Computed values

| Formula | System | Method | Remark | C_Q (e²qQ/h) of ⁷¹Ga [MHz] |
|---|---|---|---|---|
| amorphous In-Ga-O with In:Ga = 1:2 | Ga atom (bonded to 4 O; to 5 O without the defect; 3.50 Å from the defect) at an O vacancy (charge +2; the missing O was bonded to 2 In and 1 Ga; nearest metals In at 2.2 Å, In at 2.3 Å, Ga at 2.8 Å, Ga at 3.3 Å and Ga at 3.5 Å) | HSE06 on r²SCAN geometries | such values missed their lab check; a learned potential made the glass; includes a lasting rearrangement of the glass | 23.9 |
| amorphous Ga-Zn-O with Ga:Zn = 1:1 | Ga atom (bonded to 4 O; 3.32 Å from the defect) at an O vacancy with one H 2.5 Å away (charge -1; as H on metal; the missing O was bonded to 1 Ga and 2 Zn; the metals nearest to the vacant site are Ga at 1.6 Å, Zn at 1.7 Å, Zn at 2.2 Å, Ga at 2.9 Å and Ga at 3.3 Å) | HSE06 on r²SCAN geometries | such values missed their lab check; a learned potential made the glass; metals trap two of the electrons | -13.6 |
| amorphous Ga-Zn-O with Ga:Zn = 5:1 | Ga atom (bonded to 4 O; to 5 O without the defect; 2.70 Å from the defect) at an O vacancy (charge +2; the missing O was bonded to 3 Ga; nearest metals Ga at 2.0 Å, Ga at 2.1 Å, Ga at 2.7 Å, Ga at 2.9 Å and Ga at 3.3 Å) | HSE06 on r²SCAN geometries | such values missed their lab check; a learned potential made the glass; includes a lasting rearrangement of the glass; the sign means little, as η is near 1 | -17.5 |
| amorphous Ga-Zn-O with Ga:Zn = 2:1 | Ga atom (bonded to 4 O; 3.89 Å from the defect) at interstitial H (charge +1; as a hydroxyl; nearest metals Ga at 2.2 Å, Ga at 2.4 Å, Ga at 2.6 Å, Ga at 3.1 Å and Zn at 3.3 Å) | HSE06 on r²SCAN geometries | such values missed their lab check; a learned potential made the glass | 21.4 |
| amorphous In-Ga oxide (In:Ga = 1:5) | Ga atom (bonded to 4 O; 3.85 Å from the defect) at an O vacancy (charge +2; the missing O was bonded to 3 Ga; nearest metals Ga at 2.1 Å, Ga at 2.3 Å, Ga at 2.7 Å, Ga at 2.7 Å and Ga at 3.8 Å) | HSE06 on r²SCAN geometries | such values missed their lab check; a learned potential made the glass | -22.9 |
| amorphous Ga2O3 | Ga atom (bonded to 4 O; 2.38 Å from the defect) at an O vacancy holding two H (charge +2; as one H on metal and a hydroxyl; the missing O was bonded to 3 Ga; nearest metals Ga at 1.9 Å, Ga at 2.3 Å, Ga at 2.5 Å, Ga at 2.7 Å and Ga at 2.9 Å) | HSE06 on r²SCAN geometries | such values missed their lab check; a learned potential made the glass | 27.7 |